compound & symmetry & system & functional & remark & result \\
\hline
Rh3P3I5Br & P31m, no. 157 & - & HISS+SOC & - & theoretical bandgap energy 0.29 eV \\
LaIr2Ga2 & I4/mmm, no. 139 & - & LDA & - & density of states within about 0.2 eV of the Fermi energy 0.459 states/eV per atom \\
TiVMo2O6 & R3, no. 146 & - & PET-OMat-S (machine-learned potential) & doubtful: the cell is unstable against strain in DFT & elastic constant C44 84.30 GPa; Poisson's ratio from the Hill-averaged bulk and shear moduli 0.317; speed of sound (longitudinal, polycrystalline) 6.867 km/s; S-wave velocity of the polycrystalline material 3.558 km/s; θ_D from the mean sound velocity 521.0 K \\
Ti2Pb & Cmcm, no. 63 & - & PBEsol & - & atomic volume 18.5 Å3/atom \\
NaCaLuH6 & P-6 & - & PBEsol & - & electron effective mass m* 1.04 mₑ \\
TiNb3C2P2 & P3m1 & - & PET-MAD-S 1.6 (machine-learned potential) & without LO-TO splitting & top zone-centre optical mode 557 cm⁻¹ \\
PbLaO2F & P21/m & - & SevenNet-0 (machine-learned potential) & without LO-TO splitting & top zone-centre optical mode 458 cm⁻¹ \\
YLuF2Cl4 & C2, no. 5 & - & PET-MAD-S 1.6 (machine-learned potential) & - & modulus of rigidity (Hill average) 25.26 GPa; Young's modulus (Voigt–Reuss–Hill average) 67.38 GPa; highest Γ-point phonon frequency of the simulation cell 483.8 cm⁻¹; alloy formation enthalpy from the C2/c parent compounds LuFCl2 and YFCl2 0.455 meV atom⁻¹; Poisson's ratio from the Hill-averaged bulk and shear moduli 0.334; speed of sound (longitudinal, polycrystalline) 4.696 km/s \\
InB3Sb2As2 & Amm2 & -1.5% biaxial strain in the (001) plane & MACE-MPA-0 (machine-learned potential) & - & lowest optical phonon frequency at Γ (imaginary shown as negative) 44.41 cm⁻¹ \\
LaZr2Ni & P4/mmm, no. 123 & - & PBEsol & without LO-TO splitting & top zone-centre optical mode 168 cm⁻¹ \\
CsCdClBr2 & P2_1/m, no. 11 & - & PBEsol & - & atomic volume 33.6 Å3/atom \\
IrNi2GaB & P4/mmm, no. 123 & - & PET-OMat-S (machine-learned potential) & - & atomic volume 12.1 Å3/atom \\